Computed values

formula & symmetry & system & theory & remark & result \\
\hline
Nb4VRu & Cmmm & - & PET-OMAD-S (machine-learned potential) & - & formation energy -0.10 eV per atom \\
ScPd7Ge2 & I4/mmm & (100) surface, 8.0 Å film & SevenNet-l3i5 (machine-learned potential) & - & surface energy 1.16 J/m² \\
FeCuAl(100) slab & P4/nmm, no. 129 & 7.3-Å-thick slab & SCAN+rVV10 & - & net magnetic moment 0.88 μB per atom \\
silver tantalate & R-3c, no. 167 & - & r²SCAN & - & calculated widest gap near the Fermi level 2.231 eV; calculated gap between filled and empty levels 2.231 eV \\
TiTaW$_4$ & Cmmm, no. 65 & - & GGA-PBEsol & - & volume 15.9 Å³ per atom \\
IrCo4 & I4/mmm & neutral H interstitial, 25-atom cell & optPBE-vdW & - & density of states within about 0.4 eV of the Fermi level 1.312 states/eV per atom; spin polarisation near the Fermi level -27.72 %; net spin moment of the cell 28.08 μB; largest spin moment on one atom 1.628 μB \\
Ag2Al & P-62m & neutral Ag-on-Al antisite (site 2 of 2), 27-atom cell, Al-rich & OFR2 & doubtful: it includes the strain energy of another functional's geometry & formation energy -0.07 eV \\
TaMo$_3$C$_2$N$_2$(11-20) slab & P-6m2, no. 187 & 5.8-Å-thick slab & r2SCAN+SOC & - & work function 4.00 eV \\
TiC$_2$O$_6$ & P2$_1$/c, no. 14 & Bi dopant on a Ti site (Bi$_{Ti}$), 1 of 4 replaced & HSE & - & mean distance from the doped site to its 6 nearest neighbours 2.256 Å; change in volume per atom 2.058 % \\
Hf$_3$Ti$_4$C$_2$N$_5$ & R3m, no. 160 & O dopant on a N site (O$_{N}$) (site 2 of 5), 6.67% O-doped & TM & - & density of states within about 0.4 eV of the Fermi level 0.325 states/eV per atom \\
Mg$_7$PTe$_8$ & Cm, no. 8 & well-separated dopants & DD-r2SCANH & - & calculated widest gap near the Fermi level 1.490 eV; calculated gap between filled and empty levels 1.490 eV \\
DyAgTe$_2$ & P-42$_1$m, no. 113 & - & TASK & - & largest spin moment on one atom 4.711 μB \\
pentavanadium octasulfide & C2/m, no. 12 & Au dopant on a vanadium site (Au$_{V}$) (site 1 of 3), 1 of 10 replaced & HSEsol & - & density of states within about 0.4 eV of the Fermi level 0.134 states/eV per atom; spin polarisation near the Fermi level -0.65 %; net spin moment of the cell 8.412 μB; largest spin moment on one atom 1.841 μB \\
magnesium wolframate & C2/c, no. 15 & 2D sheet, thickness of 2 layers & r2SCAN+rVV10 & - & electron affinity 4.30 eV \\
Cd2HgS2Se & Imm2 & (010) surface, 4.2 Å film & r²SCAN & - & ionization potential 5.78 eV \\
Sr$_2$AlO$_4$ & I4/mmm, no. 139 & - & r²SCAN & - & volume 12.8 Å³ per atom \\
V8N & P42/mnm & - & PBEsol+DMFT & - & largest lasting moment of a d shell in the paramagnet 0.234 μB; largest instantaneous moment of a d shell 1.908 μB; mass enhancement of the quasiparticles 1.343 \\
PdCu8 & I4/mmm & (100) surface, 7.6 Å film & HSE & doubtful & work function 4.23 eV \\
A15 Ti$_3$Pd & - & Hg dopant on a Pd site (Hg$_{Pd}$), 1 of 8 replaced & EV93 & - & density of states within about 0.4 eV of the Fermi level 1.302 states/eV per atom \\
CoPt3Se8 & R-3m & - & rVV10 & without LO-TO splitting & highest zone-center phonon frequency 237 cm⁻¹ \\
Sc2ZrNi4Si4 & Immm & Ge substituting for Si (9-fold site), 12.5% Ge & GGA-PBEsol & - & density of states within about 0.4 eV of the Fermi level 0.508 states/eV per atom \\
Ti$_2$Nb$_2$CN$_3$ & P4/mmm, no. 123 & - & SOGGA & doubtful: it includes the strain energy of another functional's geometry & formation energy -1.38 eV per atom \\
TiPtCu$_4$ & F-43m, no. 216 & - & r2SCAN+SOC & - & formation energy -0.30 eV per atom \\
ordered W$_{0.5}$Mo$_{1.5}$C & P2, no. 3 & neutral native Mo interstitial (Mo$_{i}$), 24-atom simulation cell, with respect to the elemental phases & r2SCAN+SOC & doubtful: it includes the strain energy of another functional's geometry & formation energy 6.30 eV \\